V(PO4)F (P-1) by r2SCAN+U shifted to the HSE06 gap => refractive index (589 nm, 7° from c) 1.93, index of refraction at 589 nm along a principal axis tilted 5° from a 2.02, principal refractive index at 589 nm approximately along b* 2.25
orthorhombic Pr₂SiO₄Te by r²SCAN => elastic stiffness constant C44 55.4 GPa, elastic stiffness constant C55 50.7 GPa, elastic stiffness constant C66 50.8 GPa
BaHfV₂O₈ (P-3m1) by HSE06 => computed direct band gap 4.69 eV, computed fundamental gap including spin–orbit effects 4.65 eV, computed minimum direct band gap with spin-orbit coupling 4.65 eV
Ba2CoSbO6 (I4/mmm) by r2SCAN+U => me* (DOS) 12 m0, CB effective density of states at 300 K 1e+21 cm⁻³, energy difference from the first conduction band to the next with the same spin 0.00 eV, effective hole mass 2.2 m0, valence band DOS mass 3.4 m0, effective density of states at the valence band edge at 300 K 1.6e+20 cm⁻³
Mg₆Rh₅Ga (Immm) by r²SCAN => unscreened Drude ħω_p 4.36 eV, minimum principal-axis bare plasma energy ħω_p,min 3.94 eV, ħω of the lowest plasmon 14.96 eV, quasi-static Q_LSPR (−ε1/ε2) at 633 nm 0.60, fraction of incident sunlight absorbed by an opaque specimen 35 %, T_lum (film thickness 10 nm) 28 %
Sc3Cu2Ga (P-3m1) by r²SCAN => CIELAB lightness 72, CIE 1976 a* coordinate 1, b* 5, metric chroma C*ab 5
Sc₂TiAs₃ (I4/mmm) by r²SCAN => formation energy per atom -1.4 eV per atom
ordered Ba₁.₅Ca₀.₅SiO₄ (P-3m1) by r²SCAN => K0 91 GPa
CaAcPuO₆ (P-31c) by r2SCAN+U => NN Pu–O separation 2.00 Å, NN Ca–O separation 2.32 Å, NN Ac–O separation 2.54 Å
Li2PtF6 (P42/mnm) by r²SCAN => Vzz(Li) 0.028 ×10²¹ V/m², η of the EFG at Li 0.75, modulus of the lithium nuclear quadrupole coupling e²Qq/h 0.027 MHz, highest NQR transition frequency for Li 0.015 MHz
Ti₅Rh₄Au (Pmmm) by r²SCAN => mean Bader effective charge QB of Ti 1.40 e, mean Bader effective charge QB of Rh -1.44 e, mean Bader effective charge QB of Au -1.25 e
Y₂MgPd₉ (P4/mmm) by r²SCAN => unscreened Drude ħω_p 4.17 eV, minimum principal-axis bare plasma energy ħω_p,min 3.50 eV, ħω of the lowest plasmon 9.06 eV, fraction of incident sunlight absorbed by an opaque specimen 46 %, T_lum (film thickness 10 nm) 20 %, spectral extent of optical hyperbolicity 0.00 eV
nickel perchlorate (R-3) by r2SCAN+rVV10 => basal-plane hole effective mass 26 m0
ZnCrP₂O₇ (P-1) by r2SCAN+U => mean Bader effective charge QB of Zn 1.48 e, mean Bader effective charge QB of Cr 1.55 e, mean Bader effective charge QB of P 3.89 e, mean Bader effective charge QB of O -1.54 e
Na₂YWO₄(PO₄) (Ibca) by r²SCAN => average electron effective mass 3.70 m0
CsGaSnS₄ (P2₁/m) by r2SCAN+rVV10 => b-axis hole mass mh,b 0.40 m0, hole mass along the a-axis 3.0 m0
CaLaAuSe3 (Cmcm) by r2SCAN+rVV10 shifted to the HSE06 gap => computed E_onset − Eg 0.18 eV, threshold energy for direct absorption of 10 per micrometer 2.84 eV, direct-transition absorption coefficient α(589 nm) 1.1 per μm, ideal solar cell efficiency for a 0.5 μm thick absorber with direct absorption only 20.2 %
yttrium oxyfluoride (Pnma) by r²SCAN => NN Y–O separation 2.23 Å, NN Y–F separation 2.34 Å
Pd₈Bi₂P (Immm) by r²SCAN => unscreened Drude ħω_p 4.18 eV, minimum principal-axis bare plasma energy ħω_p,min 2.56 eV, ħω of the lowest plasmon 19.00 eV, quasi-static Q_LSPR (−ε1/ε2) at 633 nm 0.25, fraction of incident sunlight absorbed by an opaque specimen 41 %, T_lum (film thickness 10 nm) 27 %
BaLaPt₂As₂ (P-3m1) by r²SCAN => ε1 at 633 nm -0.14, imaginary dielectric function ε2(633 nm) 8.9
U2Rh3Si5 (Ibam) by r²SCAN => mean atoms-in-molecules (AIM) basin volume for U 19.9 Å³, mean atoms-in-molecules (AIM) basin volume for Rh 18.6 Å³, mean atoms-in-molecules (AIM) basin volume for Si 14.0 Å³
CH₄MoN₂O₄ (P2/c) by r2SCAN+rVV10 => molybdenum 4d occupation number per atom 3.4, mean energy of the filled molybdenum 4d states measured from the valence band edge -4.03 eV, carbon 2p occupation number per atom 1.6, mean energy of the filled carbon 2p states measured from the valence band edge -6.15 eV, oxygen 2p occupation number per atom 4.7, mean energy of the filled oxygen 2p states measured from the valence band edge -2.59 eV
Ba₂MgAu₃Bi₄ (P-4m2) by r2SCAN+rVV10 => Ba 5d PDOS at EF (states/eV/Ba atom) 0.14, Au 5d PDOS at EF (states/eV/Au atom) 0.045, Bi 6s PDOS at EF (states/eV/Bi atom) 0.019, Bi 6p PDOS at EF (states/eV/Bi atom) 0.20
Ti₄Fe₃Co₂ (P-3m1) by r²SCAN => electronic DOS at the Fermi energy 0.41 per eV per atom